According to r²SCAN with HSE06 band edges, indium-site aluminum in CrVO4-type indium phosphate in Cmcm, orthorhombic (in the growth that favours it most) has a formation energy for E$_{F}$ in the middle of the band gap of 0.84 eV.

According to r²SCAN+rVV10 with HSE06 band edges, Gd on Cd's site in CdSe in P63mc (site 2a at 0 0 0, in the growth that favours it most) (remark: further charges may be stable) has a formation energy for E$_{F}$ in the middle of the band gap of 0.44 eV.

According to r²SCAN with HSE06 band edges, a hydrogen interstitial in orthorhombic barium yttrium oxide in Pnma, orthorhombic (in the growth that favours it most) has a formation energy for E$_{F}$ in the middle of the band gap of 0.53 eV.

At the r²SCAN with HSE06 band edges level, zirconium-site aluminum in monoclinic ZrGe$_{2}$O$_{6}$ in C2/c, monoclinic (in the growth that favours it most) shows a formation energy for E$_{F}$ in the middle of the band gap of 0.90 eV.

At the r²SCAN with HSE06 band edges level, germanium-site aluminum in monoclinic magnesium germanium nitride in Cm, monoclinic (site 2a at 0.75 0 0.27, in equilibrium with the phases into which the crystal would decompose) (remark: further charges may be stable) shows a formation energy for E$_{F}$ in the middle of the band gap of 0.65 eV.

According to r²SCAN+rVV10 with HSE06 band edges, vanadium-site molybdenum in monoclinic V$_{2}$O$_{3}$(SeO$_{3}$)$_{2}$ in P2$_{1}$/c, monoclinic (site 4e at 0.04 0.17 0.43, in the growth that favours it most) (remark: further charges may be stable) has a formation energy for E$_{F}$ in the middle of the band gap of -0.46 eV.

At the r²SCAN with HSE06 band edges level, Nb on W's site in scheelite-type BaWO4 in I41/a (in the growth that favours it most) shows a formation energy for E$_{F}$ in the middle of the band gap of 0.59 eV.

According to r²SCAN with HSE06 band edges, O on N's site in MgHfN2 in I41/amd (in the growth that favours it most) (remark: further charges may be stable) has a formation energy for E$_{F}$ in the middle of the band gap of -0.49 eV.